DFT results

When Rb₃AsSe₁₆ (No. 203) is calculated with r²SCAN+rVV10 shifted to the HSE06 gap, the direct-transition absorption coefficient α(589 nm) is 5.9 per μm and the ideal solar cell efficiency η (thickness L = 0.5 μm, direct absorption) is 21.6 %.

When Sr₂NpTiO₆ (No. 12) is calculated with r²SCAN, the net spin moment is 0.00 Bohr magnetons per atom.

We ran r²SCAN on Pd₂CuAg (No. 160) and found that its avg. Bader charge (Pd) is -0.18 e, its avg. Bader charge (Cu) is 0.25 e and its avg. Bader charge (Ag) is 0.11 e.

When Li₄Pa₃ZrSe₈ (No. 166) is calculated with r²SCAN, the net spin moment is 0.00 Bohr magnetons per atom.

When Na₂CaNpBr₈ (No. 10) is calculated with r²SCAN+rVV10, the effective density of states at the valence band edge at 300 K is 1.5e+20 cm^-3, the separation of the two highest valence bands in the VBM spin channel is 0.07 eV and the ΔE to VB top of opposite spin is 0.06 eV.

We ran r²SCAN on MgZr₂Cu₆ (No. 191) and found that its average Bader volume of Mg is 5.9 Å³, its average Bader volume of Zr is 14.4 Å³ and its average Bader volume of Cu is 16.5 Å³.

When RaGd₂PdO₅ (No. 127) is calculated with r²SCAN, the net spin moment is 0.00 Bohr magnetons per atom.

When BiMn₂O₂(PO₄) (No. 62) is calculated with r²SCAN+U, the abs(m_spin) on Mn (SOC) is 4.16 μ_B.